{"formula": "N(CH₃)₂ overlayer on Ti₅Si₃(0001) with both Si and Ti exposed", "case": "1.44 nm² cell", "xc": "r2SCAN+rVV10//rev-vdW-DF2", "remark": "not checked against measurements; run without spin, with rev-vdW-DF2's change with spin added", "average formation energy per adsorbate at a coverage of 4.2 nm⁻², relative to gas-phase CH₄, NH₃ and H₂ [eV]": 0.88}
{"formula": "adlayer of acac on Mo(321)", "case": "1.11 nm² cell, acac: acetylacetonate", "xc": "rev-vdW-DF2", "remark": "not checked against measurements; a forced packing, past saturation", "average formation energy per adsorbate at a coverage of 4.5 nm⁻², relative to gas-phase CH₄, H₂O and H₂ [eV]": 3.40}
{"formula": "an adlayer of Me-amd on Al-terminated θ-CuAl2(001)", "case": "1.83 nm² cell, Me-amd: N,N'-dimethylacetamidinate", "xc": "rev-vdW-DF2", "remark": "not checked against measurements", "average formation energy per adsorbate at a coverage of 0.5 nm⁻², relative to gas-phase CH₄, NH₃ and H₂ [eV]": 2.38, "average formation energy per adsorbate at a coverage of 1.1 nm⁻², relative to gas-phase CH₄, NH₃ and H₂ [eV]": 2.39, "average formation energy per adsorbate at a coverage of 1.6 nm⁻², relative to gas-phase CH₄, NH₃ and H₂ [eV]": 2.42, "average formation energy per adsorbate at a coverage of 2.2 nm⁻², relative to gas-phase CH₄, NH₃ and H₂ [eV]": 2.50, "average formation energy per adsorbate at a coverage of 2.7 nm⁻², relative to gas-phase CH₄, NH₃ and H₂ [eV]": 2.58, "average formation energy per adsorbate at a coverage of 3.3 nm⁻², relative to gas-phase CH₄, NH₃ and H₂ [eV]": 2.80}
{"formula": "OH adlayer on Si-terminated CoSi₂(111)", "case": "1.12 nm² cell", "xc": "RPBE//rev-vdW-DF2", "remark": "not checked against measurements; the surface itself rearranges; lies above a mixture of thinner and denser layers in rev-vdW-DF2; may be far too high, as forms that rebuild the surface were set aside", "mean energy of formation per adsorbate from H₂O(g) and H₂(g) at 16.1 per nm² [eV]": -0.34}
{"formula": "adsorbed CN on Si-terminated IrSi(011), with lattice axes ordered b < a < c", "case": "1.57 nm² cell", "xc": "optB88-vdW//rev-vdW-DF2", "remark": "not checked against measurements; the surface itself rearranges; at best metastable in rev-vdW-DF2", "average formation energy per adsorbate at a coverage of 12.7 nm⁻², relative to gas-phase CH₄, NH₃ and H₂ [eV]": 3.11}
{"formula": "Al₃Ti(110)-Al surface carrying an atomic O adlayer", "case": "1.4 nm² cell", "xc": "rev-vdW-DF2", "remark": "not checked against measurements; the surface itself rearranges; lies above a mixture of thinner and denser layers in rev-vdW-DF2; may be far too high, as forms that rebuild the surface were set aside", "adsorbate formation energy averaged over the layer, 12.9 nm⁻², with the chemical potential set by O₂(g) [eV]": -4.37, "adsorbate formation energy averaged over the layer, 15.0 nm⁻², with the chemical potential set by O₂(g) [eV]": -4.38, "adsorbate formation energy averaged over the layer, 17.1 nm⁻², with the chemical potential set by O₂(g) [eV]": -4.40}
{"formula": "C₂H₅ adlayer on the Al-terminated γ-TiAl(110) surface", "case": "1.37 nm² cell", "xc": "optB88-vdW//rev-vdW-DF2", "remark": "not checked against measurements; the surface itself rearranges", "mean energy of formation per adsorbate from CH₄(g) and H₂(g) at 2.2 per nm² [eV]": 1.13, "mean energy of formation per adsorbate from CH₄(g) and H₂(g) at 2.9 per nm² [eV]": 1.09, "mean energy of formation per adsorbate from CH₄(g) and H₂(g) at 3.7 per nm² [eV]": 1.08, "mean energy of formation per adsorbate from CH₄(g) and H₂(g) at 4.4 per nm² [eV]": 1.08, "mean energy of formation per adsorbate from CH₄(g) and H₂(g) at 5.1 per nm² [eV]": 1.09, "mean energy of formation per adsorbate from CH₄(g) and H₂(g) at 5.8 per nm² [eV]": 1.12}
{"formula": "an adlayer of SiH on Si-terminated Mo5Si3(110)", "case": "1.01 nm² cell", "xc": "rev-vdW-DF2", "remark": "not checked against measurements; lies above a mixture of thinner and denser layers in rev-vdW-DF2", "mean energy of formation per adsorbate from SiH₄(g) and H₂(g) at 4.0 per nm² [eV]": -0.48}
{"formula": "SiF* adlayer on Si–Ti-terminated C54-TiSi₂(131) (cell axes a < b < c)", "case": "1.11 nm² cell", "xc": "optB88-vdW//rev-vdW-DF2", "remark": "not checked against measurements", "average formation energy per adsorbate at a coverage of 14.5 nm⁻², relative to gas-phase HF, SiH₄ and H₂ [eV]": -1.09, "average formation energy per adsorbate at a coverage of 16.3 nm⁻², relative to gas-phase HF, SiH₄ and H₂ [eV]": -0.85}
{"formula": "OH overlayer on NiAl(110) with both Al and Ni exposed", "case": "0.94 nm² cell", "xc": "RPBE//rev-vdW-DF2", "remark": "not checked against measurements; the surface itself rearranges; lies above a mixture of thinner and denser layers in rev-vdW-DF2", "mean energy of formation per adsorbate from H₂O(g) and H₂(g) at 10.7 per nm² [eV]": -0.40}
{"formula": "an adlayer of CN on Si-terminated tetragonal MoSi2(112)", "case": "1.24 nm² cell", "xc": "r2SCAN+rVV10//rev-vdW-DF2", "remark": "not checked against measurements", "average formation energy per adsorbate at a coverage of 0.8 nm⁻², relative to gas-phase CH₄, NH₃ and H₂ [eV]": 2.62, "average formation energy per adsorbate at a coverage of 3.2 nm⁻², relative to gas-phase CH₄, NH₃ and H₂ [eV]": 2.79, "average formation energy per adsorbate at a coverage of 4.8 nm⁻², relative to gas-phase CH₄, NH₃ and H₂ [eV]": 2.86}
{"formula": "adlayer of RuCp on Ru(0001)", "case": "1.02 nm² cell", "xc": "rev-vdW-DF2", "remark": "not checked against measurements", "E_f per adsorbate at 1.0 nm⁻² (average, referenced to Ru(s), CH₄(g) and H₂(g)) [eV]": 4.95, "E_f per adsorbate at 2.0 nm⁻² (average, referenced to Ru(s), CH₄(g) and H₂(g)) [eV]": 5.02, "E_f per adsorbate at 2.9 nm⁻² (average, referenced to Ru(s), CH₄(g) and H₂(g)) [eV]": 5.02, "E_f per adsorbate at 3.9 nm⁻² (average, referenced to Ru(s), CH₄(g) and H₂(g)) [eV]": 5.13}
{"formula": "adlayer of atomic O on Si-terminated MnP-type RhSi(011) (axes b < a < c)", "case": "1.58 nm² cell", "xc": "optB88-vdW//rev-vdW-DF2", "remark": "not checked against measurements; the surface itself rearranges; at best metastable in rev-vdW-DF2; may be far too high, as forms that rebuild the surface were set aside", "adsorbate formation energy averaged over the layer, 15.2 nm⁻², with the chemical potential set by O₂(g) [eV]": -2.30}
{"formula": "adsorbed SiCl on the (111) surface of copper", "case": "0.9 nm² cell", "xc": "optB88-vdW//rev-vdW-DF2", "remark": "at best metastable in rev-vdW-DF2", "average formation energy per adsorbate at a coverage of 7.8 nm⁻², relative to gas-phase SiH₄, HCl and H₂ [eV]": -1.20, "average formation energy per adsorbate at a coverage of 8.9 nm⁻², relative to gas-phase SiH₄, HCl and H₂ [eV]": -1.12}
{"formula": "Si adlayer on the Rh(111) surface", "case": "1.01 nm² cell", "xc": "RPBE//rev-vdW-DF2", "mean energy of formation per adsorbate from SiH₄(g) and H₂(g) at 1.0 per nm² [eV]": -1.06, "mean energy of formation per adsorbate from SiH₄(g) and H₂(g) at 4.0 per nm² [eV]": -1.01, "mean energy of formation per adsorbate from SiH₄(g) and H₂(g) at 6.0 per nm² [eV]": -1.01, "mean energy of formation per adsorbate from SiH₄(g) and H₂(g) at 7.9 per nm² [eV]": -0.98, "mean energy of formation per adsorbate from SiH₄(g) and H₂(g) at 9.9 per nm² [eV]": -0.94, "mean energy of formation per adsorbate from SiH₄(g) and H₂(g) at 11.9 per nm² [eV]": -0.84}
{"formula": "Cp-covered Ni(111)", "case": "1.32 nm² cell", "xc": "r2SCAN+rVV10//rev-vdW-DF2", "remark": "not checked against measurements", "mean energy of formation per adsorbate from CH₄(g) and H₂(g) at 0.8 per nm² [eV]": 4.71, "mean energy of formation per adsorbate from CH₄(g) and H₂(g) at 1.5 per nm² [eV]": 4.80, "mean energy of formation per adsorbate from CH₄(g) and H₂(g) at 3.0 per nm² [eV]": 4.98}
{"formula": "Ni/Si-terminated NiSi(010) surface with an adsorbed NH₂ layer (lattice constants b < a < c)", "case": "1.16 nm² cell", "xc": "optB88-vdW//rev-vdW-DF2", "remark": "not checked against measurements; the surface itself rearranges; at best metastable in rev-vdW-DF2; lies above a mixture of thinner and denser layers in rev-vdW-DF2", "mean energy of formation per adsorbate from NH₃(g) and H₂(g) at 10.4 per nm² [eV]": -0.48}
{"formula": "an adlayer of atomic H on Sc/Si-terminated ScSi(010) (axes c < a < b)", "case": "1.16 nm² cell", "xc": "rev-vdW-DF2", "remark": "not checked against measurements", "adsorbate formation energy averaged over the layer, 0.9 nm⁻², with the chemical potential set by H₂(g) [eV]": -0.38, "adsorbate formation energy averaged over the layer, 2.6 nm⁻², with the chemical potential set by H₂(g) [eV]": -0.38, "adsorbate formation energy averaged over the layer, 5.2 nm⁻², with the chemical potential set by H₂(g) [eV]": -0.25, "adsorbate formation energy averaged over the layer, 6.9 nm⁻², with the chemical potential set by H₂(g) [eV]": -0.19, "adsorbate formation energy averaged over the layer, 9.5 nm⁻², with the chemical potential set by H₂(g) [eV]": -0.15, "adsorbate formation energy averaged over the layer, 12.0 nm⁻², with the chemical potential set by H₂(g) [eV]": -0.13}
{"formula": "Mo₃Si(110)-Si surface carrying an atomic H adlayer", "case": "1.35 nm² cell", "xc": "r2SCAN+rVV10//rev-vdW-DF2", "remark": "not checked against measurements; the surface itself rearranges; at best metastable in rev-vdW-DF2", "adsorbate formation energy averaged over the layer, 23.6 nm⁻², with the chemical potential set by H₂(g) [eV]": -0.09}
{"formula": "TaSi₂(101̄2)-Si surface carrying an atomic C adlayer", "case": "1.53 nm² cell", "xc": "rev-vdW-DF2", "remark": "not checked against measurements; the surface itself rearranges", "mean energy of formation per adsorbate from CH₄(g) and H₂(g) at 0.7 per nm² [eV]": 1.87, "mean energy of formation per adsorbate from CH₄(g) and H₂(g) at 2.0 per nm² [eV]": 1.83, "mean energy of formation per adsorbate from CH₄(g) and H₂(g) at 3.9 per nm² [eV]": 1.86, "mean energy of formation per adsorbate from CH₄(g) and H₂(g) at 5.9 per nm² [eV]": 1.93, "mean energy of formation per adsorbate from CH₄(g) and H₂(g) at 10.5 per nm² [eV]": 2.10}
{"formula": "layer of O adatoms on Si-terminated ZrSi₂(021) (lattice parameters c < a < b)", "case": "0.92 nm² cell", "xc": "RPBE//rev-vdW-DF2", "remark": "not checked against measurements; the surface itself rearranges; lies above a mixture of thinner and denser layers in rev-vdW-DF2", "adsorbate formation energy averaged over the layer, 6.6 nm⁻², with the chemical potential set by O₂(g) [eV]": -3.24, "adsorbate formation energy averaged over the layer, 8.7 nm⁻², with the chemical potential set by O₂(g) [eV]": -3.21, "adsorbate formation energy averaged over the layer, 10.9 nm⁻², with the chemical potential set by O₂(g) [eV]": -3.27, "adsorbate formation energy averaged over the layer, 13.1 nm⁻², with the chemical potential set by O₂(g) [eV]": -3.27}
{"formula": "an adlayer of EtCp on Ir(211)", "case": "1.82 nm² cell", "xc": "RPBE//rev-vdW-DF2", "remark": "not checked against measurements", "mean energy of formation per adsorbate from CH₄(g) and H₂(g) at 0.5 per nm² [eV]": 6.49, "mean energy of formation per adsorbate from CH₄(g) and H₂(g) at 1.1 per nm² [eV]": 6.55, "mean energy of formation per adsorbate from CH₄(g) and H₂(g) at 1.6 per nm² [eV]": 6.76, "mean energy of formation per adsorbate from CH₄(g) and H₂(g) at 2.2 per nm² [eV]": 6.87, "mean energy of formation per adsorbate from CH₄(g) and H₂(g) at 2.7 per nm² [eV]": 7.51, "mean energy of formation per adsorbate from CH₄(g) and H₂(g) at 3.3 per nm² [eV]": 7.99}
{"formula": "adsorbed CH on the (110) surface of tungsten", "case": "1.14 nm² cell", "xc": "RPBE//rev-vdW-DF2", "mean energy of formation per adsorbate from CH₄(g) and H₂(g) at 14.1 per nm² [eV]": 1.42}
{"formula": "an adlayer of atomic Pt on Pt(111)", "case": "1.29 nm² cell", "xc": "r2SCAN+rVV10//rev-vdW-DF2", "remark": "not checked against measurements; at best metastable in rev-vdW-DF2; lies above a mixture of thinner and denser layers in rev-vdW-DF2", "mean formation energy per adsorbate at 15.5 per nm², against Pt(s) [eV]": 0.05}
{"formula": "layer of I adatoms on the (100) surface of HfN with mixed Hf-N termination", "case": "1.03 nm² cell", "xc": "optB88-vdW//rev-vdW-DF2", "remark": "not checked against measurements; lies above a mixture of thinner and denser layers in rev-vdW-DF2; the program warned about an electronic state", "adsorbate formation energy averaged over the layer, 6.8 nm⁻², with the chemical potential set by I2(g) [eV]": -2.18}
{"formula": "N adlayer on the Co(0001) surface", "case": "0.85 nm² cell", "xc": "r2SCAN+rVV10//rev-vdW-DF2", "remark": "not checked against measurements; its magnetic state may differ from rev-vdW-DF2's", "adsorbate formation energy averaged over the layer, 15.3 nm⁻², with the chemical potential set by N₂(g) [eV]": 0.54, "adsorbate formation energy averaged over the layer, 16.5 nm⁻², with the chemical potential set by N₂(g) [eV]": 0.66}
{"formula": "layer of adsorbed CH₃C on Si-terminated TiSi(210) (lattice parameters b < c < a)", "case": "0.97 nm² cell", "xc": "RPBE//rev-vdW-DF2", "remark": "not checked against measurements; the surface itself rearranges", "mean energy of formation per adsorbate from CH₄(g) and H₂(g) at 10.3 per nm² [eV]": 3.40}
{"formula": "CN adlayer on Al-terminated Al₃Ta(110)", "case": "1.4 nm² cell", "xc": "optB88-vdW//rev-vdW-DF2", "remark": "not checked against measurements", "average formation energy per adsorbate at a coverage of 0.7 nm⁻², relative to gas-phase CH₄, NH₃ and H₂ [eV]": 2.16}
{"formula": "atomic nitrogen overlayer on the silicon-terminated (210) face of HfSi (unit cell with b < c < a)", "case": "1.07 nm² cell", "xc": "RPBE//rev-vdW-DF2", "remark": "not checked against measurements; the surface itself rearranges; at best metastable in rev-vdW-DF2; lies above a mixture of thinner and denser layers in rev-vdW-DF2", "adsorbate formation energy averaged over the layer, 12.2 nm⁻², with the chemical potential set by N₂(g) [eV]": -0.52, "adsorbate formation energy averaged over the layer, 13.1 nm⁻², with the chemical potential set by N₂(g) [eV]": -0.57}
{"formula": "adsorbed CH on Si-terminated PtSi(011), with lattice axes ordered b < a < c", "case": "1.58 nm² cell", "xc": "r2SCAN+rVV10//rev-vdW-DF2", "remark": "not checked against measurements; the surface itself rearranges; lies above a mixture of thinner and denser layers in rev-vdW-DF2", "mean energy of formation per adsorbate from CH₄(g) and H₂(g) at 8.9 per nm² [eV]": 2.04}
{"formula": "adlayer of iPr-amd on Al/Co-terminated CoAl(110)", "case": "1.6 nm² cell, iPr-amd: N,N'-diisopropylacetamidinate", "xc": "rev-vdW-DF2", "remark": "not checked against measurements; the program warned about an electronic state", "average formation energy per adsorbate at a coverage of 0.6 nm⁻², relative to gas-phase CH₄, NH₃ and H₂ [eV]": 5.13}
{"formula": "CH₃C(ads) layer on Mo₂N(001) (β phase, Mo/N-term.)", "case": "1.08 nm² cell", "xc": "RPBE//rev-vdW-DF2", "remark": "not checked against measurements", "mean energy of formation per adsorbate from CH₄(g) and H₂(g) at 7.4 per nm² [eV]": 2.68, "mean energy of formation per adsorbate from CH₄(g) and H₂(g) at 8.3 per nm² [eV]": 2.87, "mean energy of formation per adsorbate from CH₄(g) and H₂(g) at 9.3 per nm² [eV]": 3.00}